ωB97M-V/SMD//B3LYP-D4 run on Si-H cleavage reaction between F⁻(aq) and the Si(SiH3)(SnH3)(OH)-H cluster model of SiGeSn, microsolvated by 3 extra waters, 1 mol/L etchant, associative route (remark: this method missed its lab check) finished: Gibbs energy of the reactant complex relative to the separated reactants (25 °C) = 18.8 kJ/mol, Gibbs energy of the intermediate relative to the separated reactants (adduct, 25 °C) = 29.0 kJ/mol, Gibbs energy of the second transition state relative to the separated reactants (Si-H breaks and 3 H transfers, 25 °C) = 88.1 kJ/mol, Gibbs energy of the product complex relative to the separated reactants (25 °C) = -41.9 kJ/mol
r2SCAN-D4/SMD//B3LYP-D4 run on the aqueous cleavage of the Si-H bond of SiH(GeH3)(OH)-H (a cluster model of SiGe) by HF2⁻, 3 further explicit waters, etchant at 1 mol/L, associative path (remark: this method missed its lab check) finished: Gibbs energy of the reactant complex relative to the separated reactants (25 °C) = 13.4 kJ/mol, Gibbs energy of the first transition state relative to the separated reactants (Si-F forms, 25 °C) = 54.1 kJ/mol, Gibbs energy of the intermediate relative to the separated reactants (adduct, 25 °C) = 27.4 kJ/mol, Gibbs energy of the second transition state relative to the separated reactants (Si-H breaks and H transfer, 25 °C) = 37.7 kJ/mol, Gibbs energy of the product complex relative to the separated reactants (25 °C) = -88.9 kJ/mol
ωB97M-V/SMD//B3LYP-D4 run on solution-phase Si-Si bond oxidation of SiH2(OH)-SiH3 (Si cluster model, oxidizer: H2SO5, solvent: water), 3 additional explicit water molecules, 1 M preassociated etchant, stepwise oxidation (remark: this method missed its lab check) finished: Gibbs energy of the reactant complex relative to the separated reactants (25 °C) = 17.9 kJ/mol, Gibbs energy of the first transition state relative to the separated reactants (Si-O forms and H transfer, 25 °C) = 64.0 kJ/mol, Gibbs energy of the intermediate relative to the separated reactants (adduct, 25 °C) = 45.2 kJ/mol, Gibbs energy of the second transition state relative to the separated reactants (Si-O forms, Si-Si breaks, O-O breaks and 2 H transfers, 25 °C) = 86.8 kJ/mol, Gibbs energy of the product complex relative to the separated reactants (25 °C) = -522.4 kJ/mol
LC-ωPBE-D3(BJ)/SMD//B3LYP-D4 run on the aqueous cleavage of the Si-N bond of Si(OH)3-NH2 (a cluster model of silicon nitride) by HF2⁻, 6 further explicit waters, etchant at 1 mol/L, associative path (remark: this method missed its lab check) finished: Gibbs energy of the reactant complex relative to the separated reactants (25 °C) = -3.0 kJ/mol, Gibbs energy of the first transition state relative to the separated reactants (Si-F forms, 25 °C) = 23.6 kJ/mol, Gibbs energy of the intermediate relative to the separated reactants (adduct, 25 °C) = -27.5 kJ/mol, Gibbs energy of the second transition state relative to the separated reactants (Si-N breaks, 25 °C) = -17.3 kJ/mol, Gibbs energy of the product complex relative to the separated reactants (25 °C) = -41.1 kJ/mol
LC-ωPBE-D3(BJ)/SMD//B3LYP-D4 run on aqueous-phase HCl attack cleaving the Ge–N linkage of the GeF3-NH2 cluster representing an oxidized germanium nitride surface, associative mechanism, 3 additional explicit waters, preformed etchant complex at 1 mol/L (remark: this method missed its lab check) finished: Gibbs energy of the reactant complex relative to the separated reactants (25 °C) = 28.4 kJ/mol, Gibbs energy of the first intermediate relative to the separated reactants (adduct, 25 °C) = -18.5 kJ/mol, Gibbs energy of the second intermediate relative to the separated reactants (adduct, 25 °C) = -47.5 kJ/mol, Gibbs energy of the third transition state relative to the separated reactants (Ge-O forms, 25 °C) = -41.4 kJ/mol, Gibbs energy of the third intermediate relative to the separated reactants (adduct, 25 °C) = -87.9 kJ/mol, Gibbs energy of the fourth transition state relative to the separated reactants (Ge-N breaks and 3 H transfers, 25 °C) = -0.2 kJ/mol
ωB97M-V/SMD//B3LYP-D4 run on Si–O bond scission in SiF3-OSi(OH)3, a molecular model of SiO2, via acidic hydrolysis with H3O⁺ in water, microsolvated by 4 extra waters, 1 mol/L etchant, associative route (remark: this method missed its lab check; probably too high, as the hydronium must stay beside the bond) finished: Gibbs energy of the reactant complex relative to the separated reactants (25 °C) = 23.7 kJ/mol, Gibbs energy of the first transition state relative to the separated reactants (Si-O forms, 25 °C) = 38.8 kJ/mol, Gibbs energy of the first intermediate relative to the separated reactants (adduct, 25 °C) = 28.7 kJ/mol, Gibbs energy of the second intermediate relative to the separated reactants (adduct, 25 °C) = 36.2 kJ/mol, Gibbs energy of the third transition state relative to the separated reactants (H transfer, 25 °C) = 50.9 kJ/mol, Gibbs energy of the third intermediate relative to the separated reactants (adduct, 25 °C) = 46.0 kJ/mol
LC-ωPBE-D3(BJ)/SMD//B3LYP-D4 run on HF-assisted oxidation by H2O2 in water of the Si-Ge bond in a SiH3-GeH3 cluster representing SiGe, 3 additional explicit water molecules, 1 M preassociated etchant, stepwise oxidation (remark: this method missed its lab check) finished: Gibbs energy of the reactant complex relative to the separated reactants (25 °C) = 20.7 kJ/mol, Gibbs energy of the intermediate relative to the separated reactants (adduct, 25 °C) = 109.1 kJ/mol, Gibbs energy of the second transition state relative to the separated reactants (Ge-O forms, Si-Ge breaks, O-O breaks and 2 H transfers, 25 °C) = 147.6 kJ/mol, Gibbs energy of the product complex relative to the separated reactants (25 °C) = -408.1 kJ/mol
ωB97M-V/C-PCM//B3LYP-D4 run on scission of the B–O bond in the borosilicate glass model cluster B(OH)2-OSi(OH)3 by aqueous OH⁻, microsolvated by 2 extra waters, 1 mol/L etchant, associative route (remark: this method missed its lab check) finished: Gibbs energy of the reactant complex relative to the separated reactants (25 °C) = -48.8 kJ/mol, Gibbs energy of the first transition state relative to the separated reactants (B-O forms, 25 °C) = 2.1 kJ/mol, Gibbs energy of the first intermediate relative to the separated reactants (adduct, 25 °C) = 4.1 kJ/mol, Gibbs energy of the second intermediate relative to the separated reactants (adduct, 25 °C) = -47.5 kJ/mol, Gibbs energy of the third transition state relative to the separated reactants (B-O breaks, 25 °C) = 2.8 kJ/mol, Gibbs energy of the product complex relative to the separated reactants (25 °C) = -41.8 kJ/mol
ωB97M-V/C-PCM//B3LYP-D4 run on H3PO4-mediated hydrolytic Ge–Ge scission of Ge(GeH3)3-GeH3, a cluster model for germanium, in water, 3 additional explicit water molecules, 1 M etchant, direct pathway without adduct formation (remark: this method missed its lab check) finished: Gibbs energy of the reactant complex relative to the separated reactants (25 °C) = 45.8 kJ/mol, Gibbs energy of the first transition state relative to the separated reactants (Ge-O forms and Ge-Ge breaks, 25 °C) = 186.5 kJ/mol, Gibbs energy of the intermediate relative to the separated reactants (with the bond broken and a new group on the center, 25 °C) = 196.4 kJ/mol
r2SCAN-D4/SMD//B3LYP-D4 run on aqueous-phase hydrolysis of the Si-O linkage by H3O⁺ in the Si(CH3)2(OH)-OH cluster representing a low-κ organosilicate dielectric, microsolvated by 3 extra waters, 1 mol/L etchant, associative route (remark: this method missed its lab check; probably too high, as the hydronium must stay beside the bond) finished: Gibbs energy of the reactant complex relative to the separated reactants (25 °C) = 22.8 kJ/mol, Gibbs energy of the intermediate relative to the separated reactants (adduct, 25 °C) = 75.0 kJ/mol, Gibbs energy of the product complex relative to the separated reactants (25 °C) = 22.0 kJ/mol
DLPNO-CCSD(T)/CBS//B3LYP-D4 plus ωB97M-V/SMD solvation run on rupture of the Si–O linkage of Si(OSiH3)(OH)2-OH (a molecular model of SiO2) in water on attack by HO2⁻ (whose O–O linkage stays intact), microsolvated by 3 extra waters, 1 mol/L etchant, associative route (remark: this method missed its lab check) finished: Gibbs energy of the reactant complex relative to the separated reactants (25 °C) = -14.7 kJ/mol, Gibbs energy of the first transition state relative to the separated reactants (Si-O forms, 25 °C) = 21.3 kJ/mol, Gibbs energy of the intermediate relative to the separated reactants (adduct, 25 °C) = 5.4 kJ/mol, Gibbs energy of the second transition state relative to the separated reactants (Si-O breaks and H transfer, 25 °C) = 61.7 kJ/mol, Gibbs energy of the product complex relative to the separated reactants (25 °C) = 3.6 kJ/mol
ωB97M-V/SMD//B3LYP-D4 run on aqueous oxidation of the Si-B bond of SiH2(OH)-BH3⁻ (a cluster model of boron-doped silicon) by H2O2 with NH3, 3 more explicit waters, c(etchant) = 1 mol/L, etchant preassembled, oxidation in one step (remark: this method missed its lab check) finished: Gibbs energy of the reactant complex relative to the separated reactants (25 °C) = 20.6 kJ/mol, Gibbs energy of the transition state relative to the separated reactants (Si-O forms, B-O forms, Si-B breaks and O-O breaks, 25 °C) = 111.2 kJ/mol, Gibbs energy of the product complex relative to the separated reactants (25 °C) = -461.6 kJ/mol
r2SCAN-D4/SMD//B3LYP-D4 run on the aqueous cleavage of the Ti-O bond of Ti(OH)2F-OTi(OH)3 (a cluster model of TiO2) by F⁻, 3 further explicit waters, etchant at 1 mol/L, a path on which the metal first binds the new group (remark: this method missed its lab check; includes the metal's uptake of water; the metal may hold too few waters; forms with a further bridge, which can be much lower, were left out) finished: Gibbs energy of the reactant complex relative to the separated reactants (25 °C) = -16.4 kJ/mol, Gibbs energy of the first transition state relative to the separated reactants (Ti-F forms, 25 °C) = -1.1 kJ/mol, Gibbs energy of the second intermediate relative to the separated reactants (with the bond whole and a new group other than water on the metal, 25 °C) = -20.4 kJ/mol
r2SCAN-D4/SMD//B3LYP-D4 run on the aqueous cleavage of the Si-O bond of Si(OH)F2-OSi(OH)3 (a cluster model of SiO2) by HF with H3PO4, 3 further explicit waters, etchant at 1 mol/L, its parts already together, associative path (remark: this method missed its lab check) finished: Gibbs energy of the reactant complex relative to the separated reactants (25 °C) = 1.4 kJ/mol, Gibbs energy of the first transition state relative to the separated reactants (Si-F forms and H transfer, 25 °C) = 21.9 kJ/mol, Gibbs energy of the first intermediate relative to the separated reactants (adduct, 25 °C) = -7.3 kJ/mol, Gibbs energy of the second intermediate relative to the separated reactants (adduct, 25 °C) = 25.4 kJ/mol, Gibbs energy of the third transition state relative to the separated reactants (Si-O breaks, 25 °C) = 26.3 kJ/mol, Gibbs energy of the product complex relative to the separated reactants (25 °C) = 18.9 kJ/mol
r2SCAN-D4/SMD//B3LYP-D4 run on reaction of the HF2⁻ anion with Ge(OH)3–OGe(OH)3 (model compound for GeO2) that cleaves the Ge–O linkage in water, microsolvated by 2 extra waters, 1 mol/L etchant, associative route (remark: this method missed its lab check) finished: Gibbs energy of the reactant complex relative to the separated reactants (25 °C) = -12.2 kJ/mol, Gibbs energy of the first transition state relative to the separated reactants (Ge-F forms and H transfer, 25 °C) = -1.5 kJ/mol, Gibbs energy of the intermediate relative to the separated reactants (adduct, 25 °C) = -9.9 kJ/mol, Gibbs energy of the second transition state relative to the separated reactants (Ge-O breaks and H transfer, 25 °C) = -0.9 kJ/mol, Gibbs energy of the product complex relative to the separated reactants (25 °C) = -31.0 kJ/mol
ωB97M-V/C-PCM//B3LYP-D4 run on F⁻ attack on a GaCl2(H2O)-NHGa(OH)2(H2O) cluster representing GaN with Ga–N bond rupture in aqueous medium, 3 extra explicit H2O, [etchant] = 1 M, incoming ligand coordinates to the metal first (remark: this method missed its lab check; includes the metal's uptake of water; the metal may hold too few waters; forms with a further bridge, which can be much lower, were left out) finished: Gibbs energy of the reactant complex relative to the separated reactants (25 °C) = -10.0 kJ/mol, Gibbs energy of the first transition state relative to the separated reactants (Ga-F forms and 2 H transfers, 25 °C) = 1.6 kJ/mol, Gibbs energy of the intermediate relative to the separated reactants (with the bond whole and a new group other than water on the metal, 25 °C) = -26.8 kJ/mol, Gibbs energy of the second transition state relative to the separated reactants (Ga-N breaks, 25 °C) = 11.3 kJ/mol, Gibbs energy of the product complex relative to the separated reactants (25 °C) = -49.0 kJ/mol
PBE0-D3(BJ)/SMD//B3LYP-D4 run on H2O2/F⁻ oxidation of the Si-H bond in the SiGe cluster model Si(GeH3)3-H, in water, 3 additional explicit water molecules, 1 M preassociated etchant, stepwise oxidation (remark: this method missed its lab check) finished: Gibbs energy of the reactant complex relative to the separated reactants (25 °C) = 21.9 kJ/mol, Gibbs energy of the first transition state relative to the separated reactants (Si-F forms, 25 °C) = 62.1 kJ/mol, Gibbs energy of the intermediate relative to the separated reactants (adduct, 25 °C) = 50.6 kJ/mol, Gibbs energy of the second transition state relative to the separated reactants (H-O forms, Si-H breaks, O-O breaks and H transfer, 25 °C) = 118.8 kJ/mol, Gibbs energy of the product complex relative to the separated reactants (25 °C) = -381.5 kJ/mol
ωB97M-V/C-PCM//B3LYP-D4 run on HF-induced Si–H bond rupture in SiH(OH)2-H in aqueous media, microsolvated by 3 extra waters, 1 mol/L etchant, associative route (remark: this method missed its lab check) finished: Gibbs energy of the reactant complex relative to the separated reactants (25 °C) = 19.8 kJ/mol, Gibbs energy of the first transition state relative to the separated reactants (Si-F forms and 2 H transfers, 25 °C) = 61.3 kJ/mol, Gibbs energy of the intermediate relative to the separated reactants (adduct, 25 °C) = 47.8 kJ/mol, Gibbs energy of the second transition state relative to the separated reactants (Si-H breaks and H transfer, 25 °C) = 72.4 kJ/mol, Gibbs energy of the product complex relative to the separated reactants (25 °C) = -97.4 kJ/mol
ωB97M-V/C-PCM//B3LYP-D4 run on neutral Si–O bond hydrolysis in Si(OSiH3)F2–OSiH3 (SiO2 cluster model) in water, associative path, 1 extra explicit water, pure water (remark: this method missed its lab check) finished: Gibbs energy of the reactant complex relative to the separated reactants (25 °C) = 20.2 kJ/mol, Gibbs energy of the first transition state relative to the separated reactants (Si-O forms, 25 °C) = 36.2 kJ/mol, Gibbs energy of the first intermediate relative to the separated reactants (adduct, 25 °C) = 35.2 kJ/mol, Gibbs energy of the second transition state relative to the separated reactants (2 H transfers, 25 °C) = 78.2 kJ/mol, Gibbs energy of the second intermediate relative to the separated reactants (adduct, 25 °C) = 46.7 kJ/mol, Gibbs energy of the third transition state relative to the separated reactants (Si-O breaks, 25 °C) = 45.3 kJ/mol
LC-ωPBE-D3(BJ)/SMD//B3LYP-D4 run on the aqueous cleavage of the Si-O bond of Si(CH3)(OH)2-OSiH3 (a cluster model of a low-k organosilicate) by F⁻, 2 further explicit waters, etchant at 1 mol/L, associative path (remark: this method missed its lab check) finished: Gibbs energy of the reactant complex relative to the separated reactants (25 °C) = 8.5 kJ/mol, Gibbs energy of the first transition state relative to the separated reactants (Si-F forms, 25 °C) = 50.0 kJ/mol, Gibbs energy of the intermediate relative to the separated reactants (adduct, 25 °C) = 34.9 kJ/mol, Gibbs energy of the second transition state relative to the separated reactants (Si-O breaks, 25 °C) = 57.7 kJ/mol, Gibbs energy of the product complex relative to the separated reactants (25 °C) = 24.7 kJ/mol
DLPNO-CCSD(T)/CBS//B3LYP-D4 plus ωB97M-V/SMD solvation run on the aqueous cleavage of the Ge-H bond of GeH3-H by NH2O⁻, 3 further explicit waters, etchant at 1 mol/L, direct path with no adduct (remark: this method missed its lab check) finished: Gibbs energy of the reactant complex relative to the separated reactants (25 °C) = 24.2 kJ/mol, Gibbs energy of the intermediate relative to the separated reactants (with the bond broken and a new group on the center, 25 °C) = 121.1 kJ/mol, Gibbs energy of the second transition state relative to the separated reactants (H transfer, 25 °C) = 127.2 kJ/mol, Gibbs energy of the product complex relative to the separated reactants (25 °C) = 24.8 kJ/mol
LC-ωPBE-D3(BJ)/SMD//B3LYP-D4 run on Si(NH2)2(OH)-N(SiH3)2 + NH4⁺/HF2⁻ reaction in water (Si–N cleavage, silicon nitride cluster model), associative mechanism, 3 additional explicit waters, preformed etchant complex at 1 mol/L (remark: this method missed its lab check) finished: Gibbs energy of the reactant complex relative to the separated reactants (25 °C) = 1.3 kJ/mol, Gibbs energy of the first transition state relative to the separated reactants (Si-F forms, 25 °C) = 30.2 kJ/mol, Gibbs energy of the first intermediate relative to the separated reactants (adduct, 25 °C) = -21.8 kJ/mol, Gibbs energy of the second transition state relative to the separated reactants (2 H transfers, 25 °C) = 20.7 kJ/mol, Gibbs energy of the second intermediate relative to the separated reactants (adduct, 25 °C) = -23.8 kJ/mol, Gibbs energy of the third transition state relative to the separated reactants (Si-F forms, 25 °C) = 18.0 kJ/mol
LC-ωPBE-D3(BJ)/SMD//B3LYP-D4 run on SiH2F-SiH3 + ClO⁻ reaction in water (Si–Si bond oxidation, silicon cluster model), 3 extra explicit H2O, [etchant] = 1 M, multistep oxidation pathway (remark: this method missed its lab check) finished: Gibbs energy of the reactant complex relative to the separated reactants (25 °C) = 38.5 kJ/mol, Gibbs energy of the intermediate relative to the separated reactants (adduct, 25 °C) = -2.1 kJ/mol, Gibbs energy of the second transition state relative to the separated reactants (Si-O forms, Si-Si breaks and O-Cl breaks, 25 °C) = 49.1 kJ/mol, Gibbs energy of the product complex relative to the separated reactants (25 °C) = -477.3 kJ/mol
ωB97M-V/SMD//B3LYP-D4 run on reaction of the HF2⁻ anion with In(OH)2(H2O)–NHIn(OH)2(H2O) (model compound for InN) that cleaves the In–N linkage in water, 3 extra explicit H2O, [etchant] = 1 M, incoming ligand coordinates to the metal first (remark: this method missed its lab check; includes the metal's uptake of water; the metal may hold too few waters; forms with a further bridge, which can be much lower, were left out) finished: Gibbs energy of the reactant complex relative to the separated reactants (25 °C) = -48.3 kJ/mol, Gibbs energy of the second transition state relative to the separated reactants (In-F forms, 25 °C) = -40.7 kJ/mol, Gibbs energy of the third transition state relative to the separated reactants (In-N breaks, 25 °C) = -8.3 kJ/mol
PBE0-D3(BJ)/SMD//B3LYP-D4 run on the aqueous cleavage of the Si-O bond of Si(CH3)2-O in the ring Si(CH3)2O(SiH2O)3 (a cluster model of a low-k organosilicate) by HF with H3O⁺, 3 further explicit waters, etchant at 1 mol/L, its parts already together, direct path with no adduct (remark: this method missed its lab check) finished: Gibbs energy of the reactant complex relative to the separated reactants (25 °C) = 27.1 kJ/mol, Gibbs energy of the transition state relative to the separated reactants (Si-F forms, Si-O breaks and 3 H transfers, 25 °C) = 92.9 kJ/mol, Gibbs energy of the product complex relative to the separated reactants (25 °C) = 14.7 kJ/mol
PBE0-D3(BJ)/SMD//B3LYP-D4 run on neutral Si–Ge bond hydrolysis in SiF3–Ge(GeH3)3 (SiGe cluster model) in water, associative route in pure H₂O, 3 explicit waters in addition to the reactants (remark: this method missed its lab check) finished: Gibbs energy of the reactant complex relative to the separated reactants (25 °C) = 27.5 kJ/mol, Gibbs energy of the first transition state relative to the separated reactants (Si-O forms and H transfer, 25 °C) = 58.7 kJ/mol, Gibbs energy of the first intermediate relative to the separated reactants (adduct, 25 °C) = 14.8 kJ/mol, Gibbs energy of the second transition state relative to the separated reactants (Si-Ge breaks, 25 °C) = 70.5 kJ/mol, Gibbs energy of the second intermediate relative to the separated reactants (with the bond broken and a new group on the center, 25 °C) = 50.4 kJ/mol, Gibbs energy of the product complex relative to the separated reactants (25 °C) = -50.8 kJ/mol
PBE0-D3(BJ)/SMD//B3LYP-D4 run on the aqueous cleavage of the Si-C bond of Si(OH)2F-CH3 (a cluster model of a low-k organosilicate) by water (helped by ethylenediamine), 3 further explicit waters, etchant at 1 mol/L, associative path (remark: this method missed its lab check) finished: Gibbs energy of the reactant complex relative to the separated reactants (25 °C) = -6.5 kJ/mol, Gibbs energy of the first transition state relative to the separated reactants (Si-O forms and 2 H transfers, 25 °C) = 48.1 kJ/mol, Gibbs energy of the intermediate relative to the separated reactants (adduct, 25 °C) = 28.2 kJ/mol, Gibbs energy of the second transition state relative to the separated reactants (Si-C breaks and 2 H transfers, 25 °C) = 127.8 kJ/mol, Gibbs energy of the product complex relative to the separated reactants (25 °C) = -90.7 kJ/mol
PBE0-D3(BJ)/SMD//B3LYP-D4 run on tin–oxygen bond rupture by H2O2 in water, with the oxygen–oxygen bond preserved, for the SnF3–OSi(OH)3 cluster representing tin silicate, 3 extra explicit H2O, [etchant] = 1 M, incoming ligand coordinates to the metal first (remark: this method missed its lab check; includes the metal's uptake of water; the metal may hold too few waters; forms with a further bridge, which can be much lower, were left out) finished: Gibbs energy of the reactant complex relative to the separated reactants (25 °C) = -103.0 kJ/mol, Gibbs energy of the first transition state relative to the separated reactants (Sn-O forms, 25 °C) = -50.9 kJ/mol, Gibbs energy of the first intermediate relative to the separated reactants (with the bond whole and a new group other than water on the metal, 25 °C) = -97.1 kJ/mol, Gibbs energy of the second transition state relative to the separated reactants (2 H transfers, 25 °C) = -82.5 kJ/mol, Gibbs energy of the second intermediate relative to the separated reactants (with the bond whole and a new group other than water on the metal, 25 °C) = -87.7 kJ/mol, Gibbs energy of the third transition state relative to the separated reactants (Sn-O breaks, 25 °C) = -32.0 kJ/mol
ωB97M-V/SMD//B3LYP-D4 run on the aqueous cleavage of the Si-O bond of Si(OH)3-OPO(OH)2 (a cluster model of phosphosilicate glass) by OH⁻ with N(CH3)4⁺, 3 further explicit waters, etchant at 1 mol/L, its parts already together, associative path (remark: this method missed its lab check) finished: Gibbs energy of the reactant complex relative to the separated reactants (25 °C) = -103.3 kJ/mol, Gibbs energy of the first transition state relative to the separated reactants (Si-O forms and H transfer, 25 °C) = -52.4 kJ/mol, Gibbs energy of the intermediate relative to the separated reactants (adduct, 25 °C) = -63.5 kJ/mol, Gibbs energy of the second transition state relative to the separated reactants (Si-O breaks, 25 °C) = -55.1 kJ/mol, Gibbs energy of the product complex relative to the separated reactants (25 °C) = -98.2 kJ/mol
ωB97M-V/C-PCM//B3LYP-D4 run on aqueous oxidation of the Ge-Ge bond of Ge(OGeH3)3-GeH3 (a cluster model of germanium under its native oxide) by H2O2, 3 extra explicit H2O, [etchant] = 1 M, multistep oxidation pathway (remark: this method missed its lab check) finished: Gibbs energy of the reactant complex relative to the separated reactants (25 °C) = 30.3 kJ/mol, Gibbs energy of the intermediate relative to the separated reactants (adduct, 25 °C) = 80.4 kJ/mol, Gibbs energy of the second transition state relative to the separated reactants (Ge-O forms, Ge-Ge breaks, O-O breaks and H transfer, 25 °C) = 120.9 kJ/mol, Gibbs energy of the product complex relative to the separated reactants (25 °C) = -345.3 kJ/mol
r2SCAN-D4/SMD//B3LYP-D4 run on aqueous Si–Si bond cleavage in SiH(OH)2-SiH3 (a cluster model of silicon) by H2O with the assistance of NH3, microsolvated by 3 extra waters, 1 mol/L etchant, associative route (remark: this method missed its lab check) finished: Gibbs energy of the reactant complex relative to the separated reactants (25 °C) = 0.1 kJ/mol, Gibbs energy of the first intermediate relative to the separated reactants (adduct, 25 °C) = 42.8 kJ/mol, Gibbs energy of the second intermediate relative to the separated reactants (adduct, 25 °C) = 32.4 kJ/mol, Gibbs energy of the third transition state relative to the separated reactants (Si-Si breaks, 25 °C) = 44.6 kJ/mol, Gibbs energy of the third intermediate relative to the separated reactants (with the bond broken and a new group on the center, 25 °C) = 7.8 kJ/mol, Gibbs energy of the fourth transition state relative to the separated reactants (H transfer, 25 °C) = 3.7 kJ/mol
LC-ωPBE-D3(BJ)/SMD//B3LYP-D4 run on wet step in which aqueous HF2⁻ breaks the Sn-O bond of Sn(OH)3-OSn(OH)2CH3 (tin-oxo resist cluster model), 3 extra explicit H2O, [etchant] = 1 M, incoming ligand coordinates to the metal first (remark: this method missed its lab check; includes the metal's uptake of water; the metal may hold too few waters; forms with a further bridge, which can be much lower, were left out) finished: Gibbs energy of the reactant complex relative to the separated reactants (25 °C) = -31.1 kJ/mol, Gibbs energy of the first transition state relative to the separated reactants (Sn-F forms, 25 °C) = -10.2 kJ/mol, Gibbs energy of the first intermediate relative to the separated reactants (with the bond whole and a new group other than water on the metal, 25 °C) = -70.7 kJ/mol, Gibbs energy of the second transition state relative to the separated reactants (Sn-F forms, 25 °C) = -30.3 kJ/mol, Gibbs energy of the second intermediate relative to the separated reactants (with the bond whole and a new group other than water on the metal, 25 °C) = -90.5 kJ/mol, Gibbs energy of the third transition state relative to the separated reactants (Sn-O breaks, 25 °C) = -43.3 kJ/mol